Relaxed structures from a DFT study of interstitial O near the interface of amorphous Al2O3 on amorphous InGaZn4O7

They can include metastable forms and reference structures, such as a clean host or a free molecule. Learned potentials proposed many of the starting structures, and made any amorphous part.

A periodic cell (Al52Ga11In11O156Zn44), relaxed in r2SCAN:
274
Lattice="11 0 0 0 11 0 0 0 25.5228" pbc="T T T"
O 2.179 0.318 0.003
Zn 3.567 4.394 0.049
Al 3.621 1.348 0.058
Zn 0.55 1.321 0.196
O 5.521 3.899 0.178
O 8.553 7.743 0.176
Al 10.681 4.574 0.353
Zn 2.248 6.962 0.378
Zn 10.511 7.9 0.434
Zn 5.085 8.636 0.387
Ga 6.648 0.499 0.517
O 7.002 9.728 0.589
In 7.553 5.809 0.667
O 3.205 8.836 0.797
Zn 8.62 2.308 1.432
O 2.985 5.594 1.447
O 6.008 7.193 1.438
O 3.949 1.873 1.716
O 10.423 1.552 1.834
O 6.873 1.367 2.126
O 7.754 3.984 2.073
O 10.845 4.465 2.145
O 0.866 7.598 2.09
In 7.745 8.444 2.123
In 5.695 3.189 2.274
Zn 4.454 6.515 2.382
Zn 1.343 5.698 2.58
O 8.703 6.601 2.577
Zn 2.35 8.892 2.628
Zn 10.72 10.888 2.794
O 9.536 9.36 2.951
O 1.669 10.673 3.044
Ga 3.044 0.946 3.058
Zn 0.331 2.77 3.165
O 4.865 4.869 3.319
Zn 10.471 7.672 3.521
In 8.944 4.814 3.642
O 3.786 7.902 3.618
O 6.947 9.582 3.646
Zn 6.314 0.612 3.844
O 2.154 2.426 3.812
O 4.404 10.973 3.814
O 5.468 2.499 4.39
O 1.94 5.455 4.446
Zn 5.246 8.971 4.417
Ga 8.645 10.009 4.597
O 10.195 3.357 4.707
In 3.422 3.842 4.66
O 10.28 0.158 4.785
Zn 5.733 5.755 4.819
O 0.912 8.363 4.838
O 9.947 6.295 5.053
Zn 2.592 7.293 5.064
Zn 1.015 10.313 5.225
O 7.556 5.013 5.271
O 7.665 0.43 5.35
O 6.354 7.388 5.538
Zn 4.321 0.553 5.689
In 0.371 4.819 5.754
O 8.913 8.635 5.797
Zn 9.434 1.577 5.883
Ga 8.121 6.858 5.914
O 4.643 4.666 6.085
O 2.461 0.262 6.151
In 6.454 3.247 6.159
O 5.066 9.77 6.191
In 10.743 7.943 6.597
O 1.826 3.591 6.669
O 3.268 7.728 6.813
Zn 6.657 10.784 6.908
Zn 1.542 1.66 7.003
O 5.422 1.463 7.053
O 8.203 2.466 7.111
Zn 5.347 8.145 7.189
O 0.577 6.166 7.436
O 0.788 9.518 7.399
Zn 2.849 9.612 7.364
O 10.723 1.488 7.561
O 8.733 6.883 7.738
Zn 4.689 5.113 7.968
O 6.257 4.035 8.194
Zn 2.353 6.799 8.205
O 6.759 9.622 8.443
Zn 9.717 2.866 8.482
Ga 1.965 3.845 8.533
O 5.627 6.766 8.479
Zn 4.227 1.197 8.565
Zn 0.059 10.839 8.594
Zn 6.967 2.312 8.733
Zn 7.31 5.609 8.839
O 2.562 2.128 8.887
O 3.841 10.314 8.888
Zn 10.284 5.711 8.962
O 3.125 5.133 9.1
In 8.305 8.452 9.18
O 8.822 4.454 9.275
O 0.418 4.013 9.475
O 9.527 10.077 9.624
O 2.354 7.74 9.825
O 5.678 1.405 9.932
O 8.572 1.999 10.001
Zn 5.69 10.282 10.062
O 1.137 10.975 10.222
O 10.439 7.093 10.308
Zn 5.457 7.377 10.279
O 7.508 7.014 10.472
In 2.828 9.631 10.647
Ga 8.577 0.321 10.724
In 2.107 1.711 10.964
Ga 8.431 3.628 10.989
Ga 1.107 7.254 11.062
O 6.631 3.892 11.25
Zn 3.428 5.12 11.175
O 4.767 8.913 11.216
Zn 10.775 9.885 11.337
O 7.191 10.36 11.323
Ga 5.408 2.499 11.384
O 3.698 3.205 11.523
Zn 0.369 4.429 11.476
O 3.453 0.332 11.771
O 4.853 6.25 11.775
Zn 9.035 6.889 11.815
O 9.519 4.836 11.866
O 1.708 5.771 12.044
O 1.231 8.817 12.023
O 9.773 0.334 12.106
O 0.68 2.645 12.158
Zn 6.491 5.513 12.403
O 9.431 8.647 12.631
O 8.467 2.551 12.929
Zn 4.755 7.904 12.938
Ga 10.184 1.845 13.043
Zn 7.78 9.587 12.985
O 5.584 1.607 13.108
Al 4.046 0.545 13.385
O 7.943 6.234 13.537
Zn 0.046 8.612 13.693
Zn 9.023 4.669 13.809
Zn 4.146 3.265 13.905
O 5.668 4.487 13.884
O 3.084 7.553 13.886
Al 2.018 6.126 14.046
Ga 7.16 1.957 14.136
O 6.418 8.439 14.056
O 3.078 1.673 14.217
Zn 1.453 2.741 14.186
O 2.633 4.457 14.245
O 0.343 6.795 14.27
O 4.243 10.022 14.313
O 0.125 1.25 14.434
O 10.525 3.813 14.46
O 6.787 3.852 14.616
O 7.231 10.842 14.564
O 1.28 9.687 14.813
Al 7.575 7.318 14.932
Al 2.88 8.946 14.943
Al 5.807 9.838 15.224
Al 0.371 0.007 15.571
O 9.008 7.852 15.834
O 7.912 1.87 15.878
O 4.346 5.673 16.049
Al 0.242 6.739 16.045
O 9.726 10.397 15.982
Al 8.164 0.164 16.077
O 4.622 3.234 16.055
Al 2.983 4.429 16.141
Al 5.916 4.779 16.056
O 1.877 6.031 16.068
Al 10.782 3.869 16.165
O 6.763 6.408 16.168
O 1.494 3.273 16.28
O 5.359 0.203 16.527
O 3.202 8.472 16.592
O 10.156 5.498 16.678
O 6.361 8.938 16.657
Al 9.732 8.936 16.988
O 0.891 0.567 17.075
Al 4.85 1.821 17.081
O 7.413 4.226 17.094
O 0.352 8.22 17.064
O 9.874 2.976 17.311
Al 3.485 6.457 17.419
Al 1.618 2.018 17.547
Al 7.989 2.594 17.558
Al 8.629 5.376 17.631
Al 6.41 7.45 17.746
Al 1.943 8.67 17.826
O 7.729 10.948 17.785
O 3.298 1.548 17.922
O 3.089 4.678 17.955
Al 6.059 10.241 17.968
O 6.165 2.352 18.201
O 5.021 6.553 18.432
O 7.784 6.626 18.562
O 2.425 7.209 18.635
O 9.508 9.424 18.69
O 2.213 10.052 18.849
O 1.109 2.923 18.972
O 8.801 1.89 19.093
Al 10.21 3.083 19.148
O 5.954 8.814 19.052
Al 3.325 0.366 19.25
O 9.187 4.595 19.195
O 5.084 0.136 19.319
Al 8.945 0.126 19.261
Al 2.513 4.17 19.515
Al 5.743 3.101 19.723
O 3.948 3.085 20.129
O 6.448 4.697 20.079
O 1.132 5.296 20.079
Al 5.185 5.937 20.073
Al 10.011 8.507 20.092
Al 8.151 5.649 20.192
O 0.736 8.407 20.18
O 10.682 0.251 20.287
Al 2.019 6.963 20.341
Al 1.191 10.146 20.434
O 9.314 7.011 20.495
O 3.569 5.57 20.645
Al 5.039 8.644 20.562
O 7.764 10.797 20.583
Al 6.108 0.335 20.842
O 2.459 0.425 20.805
O 10.529 3.025 20.982
O 3.313 8.336 20.989
O 5.931 2.059 21.148
O 5.859 7.159 21.188
Al 0.559 4.373 21.439
Al 10.751 1.421 21.695
O 9.537 9.197 21.677
O 5.309 9.984 21.663
Al 4.292 2.614 21.86
O 2.171 3.771 22.058
O 8.353 5.565 22.061
O 1.832 6.639 22.154
Al 9.027 7.305 22.219
Al 8.403 10.48 22.256
O 0.963 10.069 22.381
O 9.239 1.123 22.549
Al 3.282 5.33 22.515
Al 2.362 0.315 22.595
O 3.978 1.14 22.787
O 4.715 4.074 22.825
Al 2.975 8.068 22.759
O 6.842 0.313 23.035
O 1.078 1.609 22.959
O 10.777 4.827 22.979
O 7.625 7.959 23.011
Al 5.972 7.222 23.085
O 4.212 6.822 23.166
O 10.435 7.497 23.306
O 7.55 3.377 23.408
Al 8.952 4.581 23.355
Al 10.62 9.316 23.389
Al 5.079 10.564 23.395
O 3.265 9.844 23.503
Al 7.901 1.659 23.569
Al 0.819 6.356 23.672
Al 1.652 3.259 23.783
O 8.969 9.946 23.926
Al 6.04 4.22 24.006
O 2.281 5.09 24.105
O 5.748 8.864 24.108
O 6.533 5.885 24.216
O 1.941 7.864 24.241
Al 7.695 8.891 24.568
O 3.031 2.735 24.767
Al 2.125 9.568 25.024
O 5.048 0.409 25.104
O 0.398 3.156 25.114
O 9.069 4.724 25.14
O 0.301 9.542 25.106
O 8.022 1.481 25.295
O 0.342 6.141 25.442

A periodic cell (Al52Ga11In11O156Zn44), relaxed in r2SCAN:
274
Lattice="11 0 0 0 11 0 0 0 25.5228" pbc="T T T"
O 2.179 0.318 0.003
Zn 3.567 4.394 0.048
Al 3.62 1.348 0.058
Zn 0.55 1.321 0.196
O 5.521 3.899 0.177
O 8.553 7.743 0.175
Al 10.681 4.574 0.353
Zn 2.247 6.963 0.378
Zn 10.511 7.9 0.433
Zn 5.085 8.636 0.387
Ga 6.648 0.5 0.516
O 7.002 9.729 0.589
In 7.553 5.809 0.666
O 3.205 8.836 0.797
Zn 8.62 2.308 1.432
O 2.985 5.594 1.447
O 6.008 7.193 1.438
O 3.949 1.873 1.715
O 10.423 1.552 1.833
O 6.872 1.367 2.126
O 7.754 3.984 2.073
O 10.845 4.465 2.144
O 0.866 7.598 2.089
In 7.745 8.444 2.122
In 5.695 3.189 2.274
Zn 4.454 6.515 2.382
Zn 1.343 5.698 2.58
O 8.704 6.601 2.577
Zn 2.35 8.892 2.628
Zn 10.72 10.888 2.794
O 9.536 9.36 2.95
O 1.669 10.673 3.044
Ga 3.043 0.946 3.058
Zn 0.33 2.77 3.165
O 4.864 4.869 3.319
Zn 10.47 7.671 3.52
In 8.943 4.814 3.642
O 3.786 7.902 3.618
O 6.947 9.582 3.646
Zn 6.313 0.611 3.844
O 2.154 2.426 3.812
O 4.404 10.973 3.814
O 5.467 2.499 4.39
O 1.94 5.455 4.446
Zn 5.246 8.97 4.417
Ga 8.645 10.009 4.597
O 10.195 3.357 4.707
In 3.422 3.842 4.659
O 10.28 0.158 4.785
Zn 5.732 5.755 4.819
O 0.911 8.363 4.838
O 9.947 6.295 5.053
Zn 2.591 7.293 5.064
Zn 1.015 10.313 5.224
O 7.665 0.43 5.35
O 7.556 5.013 5.271
O 6.353 7.388 5.538
Zn 4.32 0.553 5.689
In 0.371 4.819 5.754
O 8.912 8.635 5.797
Zn 9.433 1.577 5.882
Ga 8.12 6.858 5.914
O 4.643 4.665 6.085
O 2.461 0.262 6.151
In 6.454 3.248 6.159
O 5.065 9.77 6.191
In 10.742 7.942 6.597
O 1.826 3.591 6.669
O 3.267 7.728 6.813
Zn 6.656 10.784 6.908
Zn 1.542 1.66 7.003
O 5.422 1.463 7.053
O 8.202 2.466 7.111
Zn 5.347 8.145 7.189
O 0.577 6.166 7.436
O 0.788 9.517 7.399
Zn 2.849 9.612 7.363
O 10.723 1.488 7.561
O 8.733 6.883 7.738
Zn 4.689 5.113 7.968
O 6.257 4.035 8.194
Zn 2.353 6.799 8.204
O 6.758 9.621 8.442
Zn 9.716 2.866 8.481
Ga 1.965 3.845 8.533
O 5.627 6.765 8.479
Zn 4.227 1.197 8.565
Zn 0.059 10.839 8.593
Zn 6.967 2.311 8.732
Zn 7.309 5.609 8.838
O 2.562 2.128 8.887
O 3.841 10.314 8.888
Zn 10.284 5.711 8.962
O 3.124 5.133 9.1
In 8.304 8.453 9.18
O 8.821 4.454 9.274
O 0.418 4.013 9.475
O 9.527 10.077 9.624
O 2.354 7.739 9.825
O 5.678 1.405 9.932
O 8.572 2 10.001
Zn 5.69 10.281 10.062
O 1.137 10.975 10.221
O 10.439 7.093 10.308
Zn 5.457 7.376 10.279
O 7.508 7.014 10.472
In 2.828 9.631 10.647
Ga 8.577 0.322 10.724
In 2.107 1.711 10.963
Ga 8.43 3.629 10.988
Ga 1.107 7.254 11.062
Zn 3.428 5.12 11.176
O 4.767 8.913 11.216
O 6.631 3.892 11.251
Zn 10.774 9.885 11.336
O 7.191 10.36 11.323
Ga 5.407 2.499 11.383
O 3.697 3.205 11.522
Zn 0.368 4.429 11.476
O 3.453 0.332 11.771
O 4.852 6.25 11.776
Zn 9.034 6.888 11.815
O 9.518 4.836 11.866
O 1.707 5.771 12.044
O 1.231 8.817 12.022
O 9.772 0.334 12.105
O 0.679 2.644 12.157
Zn 6.49 5.513 12.404
O 9.431 8.646 12.63
O 8.468 2.551 12.93
Zn 4.754 7.904 12.938
Ga 10.184 1.844 13.042
Zn 7.779 9.587 12.984
O 5.583 1.607 13.109
Al 4.045 0.545 13.385
O 7.943 6.234 13.537
Zn 0.046 8.613 13.693
Zn 9.022 4.667 13.809
Zn 4.146 3.265 13.907
O 5.668 4.489 13.887
O 3.084 7.553 13.886
Al 2.018 6.127 14.046
Ga 7.16 1.955 14.136
O 6.418 8.44 14.056
O 3.077 1.674 14.216
Zn 1.452 2.743 14.186
O 2.634 4.458 14.245
O 0.344 6.797 14.27
O 4.243 10.023 14.313
O 0.123 1.252 14.436
O 10.527 3.818 14.46
O 6.789 3.851 14.616
O 7.231 10.842 14.563
O 1.28 9.689 14.812
Al 7.575 7.318 14.931
Al 2.879 8.946 14.943
Al 5.806 9.839 15.224
Al 0.371 0.008 15.571
O 9.008 7.853 15.833
O 7.912 1.871 15.878
O 4.346 5.673 16.049
Al 0.242 6.74 16.045
O 9.726 10.398 15.982
Al 8.164 0.165 16.077
O 4.622 3.235 16.054
Al 2.983 4.43 16.141
Al 5.915 4.779 16.054
O 1.877 6.032 16.068
Al 10.783 3.871 16.166
O 6.763 6.408 16.167
O 1.495 3.274 16.28
O 5.359 0.203 16.527
O 3.201 8.473 16.592
O 10.156 5.5 16.678
O 6.36 8.938 16.657
Al 9.732 8.936 16.988
O 0.891 0.567 17.074
Al 4.85 1.822 17.081
O 7.413 4.227 17.094
O 0.352 8.221 17.064
O 9.874 2.977 17.31
Al 3.485 6.457 17.419
Al 1.618 2.019 17.547
Al 7.989 2.595 17.557
Al 8.629 5.377 17.631
Al 6.41 7.45 17.745
Al 1.943 8.67 17.826
O 7.729 10.947 17.785
O 3.298 1.548 17.922
O 3.089 4.678 17.956
Al 6.058 10.241 17.968
O 6.165 2.353 18.201
O 5.02 6.553 18.432
O 7.784 6.627 18.562
O 2.425 7.21 18.635
O 9.508 9.424 18.69
O 2.213 10.052 18.849
O 1.109 2.924 18.972
O 8.802 1.89 19.092
Al 10.21 3.083 19.148
O 5.954 8.814 19.052
Al 3.325 0.366 19.25
O 9.186 4.595 19.195
O 5.084 0.136 19.318
Al 8.945 0.126 19.26
Al 2.513 4.17 19.515
Al 5.743 3.101 19.723
O 3.948 3.085 20.129
O 6.447 4.697 20.078
O 1.132 5.296 20.079
Al 5.184 5.937 20.073
Al 10.011 8.507 20.092
Al 8.151 5.649 20.192
O 0.736 8.408 20.18
O 10.682 0.252 20.287
Al 2.019 6.964 20.341
Al 1.191 10.146 20.434
O 9.314 7.012 20.494
O 3.569 5.571 20.645
Al 5.039 8.644 20.562
O 7.764 10.797 20.583
Al 6.108 0.335 20.842
O 2.459 0.425 20.804
O 10.529 3.025 20.981
O 3.313 8.336 20.989
O 5.931 2.059 21.148
O 5.859 7.16 21.188
Al 0.559 4.373 21.439
Al 10.75 1.422 21.695
O 9.537 9.197 21.677
O 5.309 9.984 21.662
Al 4.292 2.614 21.859
O 2.171 3.771 22.057
O 8.353 5.565 22.061
O 1.832 6.64 22.153
Al 9.027 7.305 22.219
Al 8.403 10.48 22.256
O 0.963 10.069 22.381
O 9.239 1.124 22.549
Al 3.282 5.33 22.514
Al 2.362 0.315 22.595
O 3.978 1.14 22.787
O 4.715 4.075 22.825
Al 2.975 8.068 22.759
O 6.842 0.314 23.035
O 1.078 1.609 22.959
O 10.777 4.827 22.979
O 7.624 7.959 23.01
Al 5.972 7.222 23.084
O 4.211 6.823 23.166
O 10.435 7.497 23.305
O 7.55 3.377 23.408
Al 8.952 4.581 23.354
Al 10.62 9.316 23.389
Al 5.078 10.565 23.395
O 3.265 9.844 23.503
Al 7.901 1.659 23.569
Al 0.819 6.356 23.672
Al 1.652 3.259 23.783
O 8.969 9.947 23.926
Al 6.04 4.22 24.006
O 2.281 5.09 24.105
O 5.748 8.864 24.107
O 6.532 5.885 24.216
O 1.941 7.864 24.241
Al 7.695 8.892 24.568
O 3.031 2.735 24.767
Al 2.125 9.569 25.024
O 5.047 0.41 25.104
O 0.398 3.156 25.114
O 9.069 4.724 25.14
O 0.301 9.542 25.106
O 8.022 1.481 25.295
O 0.341 6.141 25.441

A periodic cell (Al52Ga11In11O156Zn44), relaxed in r2SCAN:
274
Lattice="11 0 0 0 11 0 0 0 25.5228" pbc="T T T"
Al 3.627 1.354 0.051
Zn 3.574 4.399 0.053
Zn 0.554 1.321 0.209
O 5.526 3.897 0.178
O 8.559 7.747 0.18
Al 10.686 4.575 0.358
Zn 2.247 6.97 0.384
Zn 10.515 7.898 0.436
Zn 5.088 8.636 0.39
Ga 6.653 0.502 0.52
O 7.012 9.732 0.59
In 7.558 5.812 0.67
O 3.208 8.841 0.798
Zn 8.617 2.311 1.431
O 2.987 5.598 1.446
O 6.008 7.196 1.441
O 3.947 1.879 1.709
O 10.418 1.552 1.835
O 6.875 1.37 2.126
O 7.749 3.987 2.068
O 10.843 4.469 2.149
O 0.867 7.599 2.08
In 7.74 8.449 2.13
In 5.69 3.193 2.283
Zn 4.455 6.516 2.389
Zn 1.347 5.697 2.581
O 8.698 6.601 2.576
Zn 2.346 8.898 2.632
Zn 10.705 10.89 2.806
Ga 3.033 0.949 3.045
O 9.526 9.357 2.968
O 1.657 10.679 3.022
Zn 0.323 2.771 3.169
O 4.852 4.871 3.33
Zn 10.465 7.664 3.505
In 8.93 4.811 3.643
O 3.778 7.903 3.618
O 6.94 9.579 3.663
Zn 6.304 0.617 3.843
O 2.148 2.429 3.803
O 4.396 10.975 3.794
O 5.472 2.502 4.386
O 1.931 5.458 4.446
Zn 5.237 8.964 4.428
Ga 8.634 10.008 4.619
O 10.179 3.358 4.706
In 3.408 3.84 4.676
O 10.262 0.16 4.794
Zn 5.717 5.75 4.837
O 0.902 8.357 4.818
O 9.934 6.301 5.047
Zn 2.587 7.294 5.066
Zn 0.991 10.301 5.228
O 7.543 5.007 5.27
O 7.654 0.443 5.354
O 6.335 7.386 5.558
Zn 4.285 0.558 5.663
In 0.358 4.818 5.749
O 8.893 8.641 5.839
Zn 9.413 1.587 5.904
Ga 8.105 6.846 5.907
O 2.436 0.253 6.128
O 4.641 4.651 6.1
In 6.439 3.236 6.185
O 5.011 9.768 6.19
O 1.826 3.592 6.637
In 10.745 7.927 6.579
O 3.24 7.727 6.819
Zn 6.602 10.817 6.887
O 5.376 1.472 7.02
Zn 1.521 1.656 6.976
O 8.187 2.474 7.153
Zn 5.322 8.153 7.222
O 0.556 6.152 7.437
O 0.778 9.51 7.376
Zn 2.852 9.625 7.361
O 10.7 1.509 7.55
O 8.708 6.835 7.723
Zn 4.676 5.115 7.981
O 6.246 4.038 8.225
Zn 2.341 6.788 8.21
O 6.684 9.63 8.393
Zn 9.703 2.863 8.545
Ga 1.978 3.823 8.506
O 5.575 6.765 8.515
Zn 0.032 10.844 8.544
Zn 4.248 1.193 8.572
O 2.539 2.083 8.796
Zn 6.996 2.354 8.811
Zn 7.297 5.599 8.86
O 3.825 10.311 8.914
Zn 10.247 5.707 8.956
In 8.258 8.491 9.038
O 3.1 5.124 9.098
O 0.412 3.976 9.439
O 8.803 4.454 9.386
O 9.482 10.088 9.561
O 5.697 1.374 9.931
O 2.376 7.685 9.857
O 8.581 2.017 10.075
Zn 5.672 10.234 10.075
O 1.112 10.935 10.166
O 10.46 7.126 10.257
O 7.495 7.073 10.358
Zn 5.472 7.278 10.371
Ga 8.545 0.31 10.729
In 2.809 9.589 10.659
In 2.113 1.668 10.876
Ga 8.441 3.663 11.147
Ga 1.109 7.199 11.065
Zn 3.47 5.064 11.209
O 4.743 8.853 11.226
Zn 10.741 9.785 11.209
O 3.655 3.151 11.303
O 7.204 10.274 11.3
Ga 5.386 2.455 11.408
O 6.619 3.877 11.391
Zn 0.389 4.376 11.398
Zn 8.924 7.003 11.649
O 3.272 0.255 11.867
O 9.608 4.959 11.887
O 4.904 6.144 11.924
O 1.188 8.773 12.008
O 9.808 0.248 12.063
O 1.704 5.725 12.085
O 0.754 2.63 12.173
O 9.418 8.631 12.634
O 8.597 2.551 12.839
Zn 6.436 5.325 12.757
Ga 10.265 1.746 12.932
Zn 4.745 7.879 12.968
Zn 7.76 9.61 13.033
O 5.418 1.631 13.061
Al 4.025 0.527 13.406
O 7.909 6.384 13.513
Zn 9.721 5.72 13.7
Zn 0.042 8.661 13.665
O 3.02 7.546 13.866
Al 2.084 6.048 14.023
O 6.299 8.375 14.103
Zn 1.643 2.654 14.152
Zn 4.491 3.066 14.17
O 2.81 4.376 14.217
O 0.284 6.744 14.28
O 4.226 9.995 14.332
Ga 7.799 2.999 14.426
O 6.331 4.133 14.397
O 0.111 1.367 14.464
O 3.154 1.573 14.454
O 10.614 3.947 14.457
O 7.263 10.616 14.639
O 1.261 9.704 14.783
Al 2.868 8.948 14.924
O 9.19 4.214 14.973
Al 7.532 7.376 14.963
Al 5.79 9.805 15.252
Al 0.384 0.054 15.548
O 9.028 7.862 15.827
O 7.884 1.9 15.896
Al 8.143 0.186 16.007
O 4.384 5.705 16.008
O 1.903 6.003 15.967
O 9.749 10.453 15.975
Al 3.036 4.423 16.131
Al 5.947 4.832 16.093
Al 0.312 6.761 16.11
O 4.657 3.264 16.176
Al 10.816 3.913 16.249
O 6.832 6.417 16.237
O 1.519 3.291 16.259
O 5.36 0.18 16.567
O 3.19 8.437 16.572
O 6.33 8.902 16.705
O 10.292 5.547 16.85
O 0.957 0.561 17.048
O 7.456 4.204 17.026
O 0.384 8.271 17.045
Al 9.749 8.98 16.959
Al 4.89 1.793 17.125
O 9.92 2.939 17.325
Al 3.527 6.496 17.4
Al 1.659 2.022 17.527
Al 8.014 2.577 17.605
Al 8.641 5.394 17.619
Al 6.441 7.465 17.8
Al 1.966 8.695 17.834
O 7.753 10.968 17.755
O 3.096 4.727 17.929
O 3.326 1.564 17.951
Al 6.088 10.237 17.984
O 6.209 2.358 18.237
O 5.04 6.557 18.438
O 7.799 6.61 18.6
O 2.43 7.211 18.616
O 9.514 9.413 18.678
O 1.141 2.937 18.948
O 2.247 10.063 18.86
O 8.831 1.88 19.117
O 5.997 8.821 19.098
Al 8.953 0.115 19.249
Al 10.239 3.07 19.154
O 9.165 4.554 19.178
O 5.108 0.144 19.335
Al 3.35 0.378 19.272
Al 2.531 4.186 19.488
Al 5.756 3.103 19.75
O 3.959 3.104 20.124
O 6.458 4.699 20.087
O 1.15 5.294 20.074
Al 5.199 5.94 20.085
Al 10.027 8.494 20.08
Al 8.177 5.63 20.199
O 0.754 8.413 20.163
O 10.699 0.246 20.284
Al 2.038 6.964 20.334
Al 1.206 10.149 20.439
O 9.364 6.983 20.498
O 3.578 5.583 20.641
Al 5.054 8.648 20.584
O 7.772 10.798 20.577
O 2.468 0.433 20.817
Al 6.121 0.342 20.867
O 10.566 3.021 20.975
O 3.323 8.337 20.988
O 5.922 2.065 21.172
O 5.866 7.159 21.203
Al 0.59 4.371 21.44
Al 10.763 1.417 21.694
O 9.541 9.185 21.663
O 5.308 9.99 21.676
Al 4.268 2.629 21.868
O 2.201 3.762 22.063
O 8.365 5.561 22.063
O 1.839 6.639 22.149
Al 9.04 7.304 22.215
Al 8.417 10.478 22.247
O 0.969 10.068 22.382
O 9.247 1.125 22.542
Al 3.294 5.337 22.52
Al 2.366 0.319 22.608
O 3.977 1.149 22.8
O 4.725 4.087 22.825
Al 2.98 8.071 22.761
O 6.852 0.314 23.023
O 1.081 1.612 22.964
O 10.794 4.817 22.977
O 7.636 7.954 23.013
Al 5.982 7.222 23.095
O 4.218 6.829 23.172
O 10.444 7.495 23.305
O 7.561 3.377 23.408
Al 8.965 4.579 23.358
Al 10.63 9.312 23.393
Al 5.082 10.567 23.404
O 3.272 9.843 23.506
Al 7.911 1.658 23.566
Al 0.829 6.355 23.674
Al 1.654 3.263 23.791
O 8.979 9.945 23.916
Al 6.048 4.219 24.009
O 2.286 5.094 24.103
O 5.76 8.866 24.112
O 6.54 5.884 24.222
O 1.945 7.866 24.24
Al 7.706 8.893 24.569
O 3.038 2.744 24.766
Al 2.13 9.57 25.026
O 5.055 0.411 25.105
O 0.405 3.157 25.123
O 9.076 4.727 25.141
O 0.306 9.542 25.108
O 8.028 1.478 25.292
O 0.346 6.14 25.44
O 2.184 0.324 25.511
